Computed values

Sr3CoIrO6 (space group C2/c) was studied in r2SCAN+U, where its magnetization M equals 0.36 μ_B/atom.

Within r2SCAN+rVV10, NaAgBiCl6 (space group C2/c) is found to have a magnetization M of 0.00 μ_B/atom.

osmium oxypentafluoride (space group Pna2_1) was studied in r2SCAN+rVV10, where its magnetization M equals 0.14 μ_B/atom.

Within r2SCAN+rVV10, Ba3EuBr4F4 (space group P4mm) is found to have a magnetization M of 0.58 μ_B/atom.

Ba2PbPuS5 (space group Cmc2_1) was studied in r2SCAN+rVV10, where its magnetization M equals 0.00 μ_B/atom.

ScFeSi (space group I4/mmm) was studied in r2SCAN, where its magnetization M equals 0.69 μ_B/atom.

Mn3Rh3Se8 (space group R-3m) was studied in r2SCAN, where its magnetization M equals 0.29 μ_B/atom.

MnRu (space group Pnma) was studied in r2SCAN, where its magnetization M equals 0.00 μ_B/atom.